Within DFT-PBEsol, a substitutional Co impurity at the Zn site in Sr2ZnTe2F2 (P-4m2, No. 115) (substituted fraction x = 1/4) is found to have a net spin magnetic moment per cell of 3 Bohr magnetons and a maximum local spin moment of 2.044 Bohr magnetons.
MgTbNi (Cmcm, No. 63) was studied in vdW-DF2, where its net magnetization equals 2.0 μB per atom.
Within DFT-HSE06, a substitutional Si impurity at the P site in InGa2AlP4 (I-4, No. 82) (substituted fraction x = 1/16) (remark: doubtful) is found to have a substitution energy E_sub of 2.3 eV.
A neutral Cu-on-vanadium antisite defect in Cu3VS4 (I-42m, No. 121) (32-atom host supercell, chemical potentials taken from the elemental phases) was studied in DFT-PBEsol, where its defect formation energy equals 2.7 eV.
Within DFT-HSE06, KClF2 (11-20) (R-3m, No. 166) (8.6 Å thin film) is found to have a computed band gap E_g of 5.3 eV.
KLiMnCl6 (11-20) (P312, No. 149) (6.2 Å thin film) was studied in DFT-r2SCAN, where its E_vac − E_VBM equals 7.5 eV.
Within DFT-HSE06, Co2In3AgCu4 (Amm2, No. 38) (remark: doubtful: it includes the strain energy of another functional's geometry) is found to have a heat of formation of 0.1 eV/atom.
A two-dimensional crystal of PbAt2 (R-3m, No. 166) (1 ML) was studied in TASK, where its hole effective mass (harmonic mean over directions) equals 1.126 mₑ.
InAlPAs (Pmm2, No. 25) was studied in DFT-HSE06, where its length of lattice vector a equals 4.080 Å, its lattice constant b equals 4.092 Å, its lattice parameter c equals 11.59 Å, its theoretical density equals 4.252 g/cm^3, its mean NN distance equals 2.478 Å and its min. internuclear distance equals 2.406 Å.
A substitutional Bi impurity at the Te site (site 1 of 3) in In4SSe2Te3 (Cm, No. 8) (substituted fraction x = 1/9) was studied in rVV10, where its substitution energy E_sub equals 0.9 eV.
Gd2Au2Sn (P4/mbm, No. 127) was studied in DFT-PBEsol, where its length of lattice vector a equals 7.865 Å and its lattice parameter c equals 3.765 Å.
Within DFT-r2SCAN, a (10-10) film of Nb2CoAl3 (about 13 Å thick (on the ordered crystal's own axes), with Si for the outermost Al) is found to have a density of states N(E) averaged over approximately E_F ± 0.2 eV of 0.587 states/eV per atom.
Within WC, a neutral Sb interstitial in Au3Sb2 (P2_1/c, No. 14) (30-atom simulation cell, Sb-rich chemical potentials) (remark: doubtful: it includes the strain energy of another functional's geometry) is found to have a defect formation energy of -1.2 eV.
strontium selenite (0 0 1) (P2_1/m, No. 11) (18.7 Å thin film) was studied in DFT-PBEsol, where its surface energy σ equals 0.3 J/m^2.
Within DFT-PBEsol, ScFeSi (1 0 0) (P4/nmm, No. 129) (11.7 Å thin film) is found to have a net magnetization of 0.2 μB per atom.
Ir2NiO6 (P4_2/mnm, No. 136) was studied in PET-OMat-S (machine-learned potential) (remark: without LO-TO splitting), where its highest optical phonon frequency at Γ equals 709 cm-1.
Within HSE12s, SrMg2P2O8 (10-11) (P-3, No. 147) (3.9 Å thin film) (remark: doubtful: it includes the strain energy of another functional's geometry) is found to have a surface energy σ of 0.6 J/m^2.
Zr2Ta2MoC5 (Cm) was studied in mBEEF, where its density of states N(E) averaged over approximately E_F ± 0.4 eV equals 0.291 states/eV per atom.
Within r²SCAN+SOC, a neutral Ag interstitial in Au3Ag (Cmmm, No. 65) (cell size N_atoms = 32) is found to have a density of states N(E) averaged over approximately E_F ± 0.4 eV of 0.260 states/eV per atom.
Zn substituting for Ga in Ti2MnIr2CuGa2 (P-4m2) (1 in 8) was studied in HSE12s, where its density of states N(E) averaged over approximately E_F ± 0.4 eV equals 0.246 states/eV per atom.
Within DFT-r2SCAN, a neutral missing Ge atom in Mn5B2Ge (Fmmm, No. 69) (cell size N_atoms = 32) is found to have a density of states N(E) averaged over approximately E_F ± 0.4 eV of 0.501 states/eV per atom, a spin polarisation near the Fermi level of 13.54 %, a net spin magnetic moment per cell of 39.71 Bohr magnetons and a maximum local spin moment of 2.843 Bohr magnetons.
Within r²SCAN+SOC, a substitutional Br impurity at the Se site (site 2 of 5) in Hf5S3Se5Te2 (P3m1, No. 156) (substituted fraction x = 1/15) is found to have a density of states N(E) averaged over approximately E_F ± 0.4 eV of 0.219 states/eV per atom.
A (110) film of NbMo (about 9 Å thick, with Ti for the outermost Nb) was studied in DFT-r2SCAN (remark: doubtful), where its density of states N(E) averaged over approximately E_F ± 0.2 eV equals 1.140 states/eV per atom.
Within r²SCAN+SOC, PtAg2Cu3 (Pmmm, No. 47) is found to have a density of states N(E) averaged over approximately E_F ± 0.2 eV of 0.305 states/eV per atom.
Within DFT-HSE06, La5PdCu2 (Fmmm, No. 69) is found to have a density of states N(E) averaged over approximately E_F ± 0.4 eV of 0.980 states/eV per atom.
Within TASK, Rb2LiIrH6 (11-20) (P-3m1, No. 164) (5.9 Å thin film) is found to have an E_vac − E_VBM of 3.6 eV.
A substitutional Te impurity at the S site (next to 1 Cu and 3 Ti) in Cu2Ti3CrS8 (R-3m, No. 166) (substituted fraction x = 1/16) was studied in SOGGA11 (remark: not the ground state; doubtful), where its spin polarisation near the Fermi level equals -0.89 % and its net spin magnetic moment per cell equals 5.387 Bohr magnetons.
Within MS1, SrLaPt2P2 (P-3m1, No. 164) is found to have a density of states N(E) averaged over approximately E_F ± 0.4 eV of 0.301 states/eV per atom.
Within DFT-r2SCAN, a neutral Cu interstitial in NaSrCuF6 (P312) (27-atom cell) is found to have a net spin magnetic moment per cell of 5 Bohr magnetons and a maximum local spin moment of 1.030 Bohr magnetons.
A (001) film of MoNi2 (about 11 Å thick, with Co for the outermost Ni) was studied in DFT-r2SCAN (remark: doubtful), where its work function φ equals 3.9 eV.
A (110) film of Fe4CoAl (about 8 Å thick, with Sn for the outermost Al) was studied in DFT-HSE06, where its maximum local spin moment equals 3.179 Bohr magnetons.
Within r²SCAN+rVV10, a neutral Ti-on-Mo antisite defect (site 3 of 3) in TiMo3S6Se2 (Pm, No. 6) (24-atom host supercell, chemical potentials taken from the elemental phases) is found to have a defect formation energy of -0.5 eV.